Simulation summary

Within PET-MAD-S 1.6 (machine-learned potential), cubic Ag2O in Pn-3m (-0.75% uniaxial strain along [110]) is found to have a strain energy E_s of -0.008 meV per atom and an applied uniaxial stress (σ > 0 for tension) of 0.034 GPa.

A sheet of ZrSe2 (-2.4% uniaxial strain along a shortest lattice vector) was studied in GFN1-xTB (tight binding), where its strain energy E_s equals 3.669 meV per atom and its uniaxial stress (tension positive) equals -1.131 N/m.

Within MEAM (force field), rhombohedral Cu4Pt in R-3m, rhombohedral (under biaxial strain of +1% in the (0001) plane) is found to have a strain energy E_s of 2.118 meV per atom and an average of the two in-plane principal stresses (tension taken as positive) of 2.592 GPa.

hexagonal ordered Hg0.5Cd0.5S in P63mc, hexagonal ([0001], [11-20] shear strain component = +2.25%) was studied in Stillinger-Weber (force field), where its strain energy E_s equals 1.162 meV per atom and its shear stress equals 0.655 GPa.